Calculations on Ti replacing Al at the Σ5 (310) symmetric tilt boundary about [001] in the θ phase CuAl₂ (solute replacing Al at 1.5 Å from the GB plane, coverage of 1 atom per 0.91 nm²) with r2SCAN (remark: not checked against measurements) yield a ΔE_seg from a substitutional site in bulk CuAl₂ (negative = attractive) of -0.21 eV.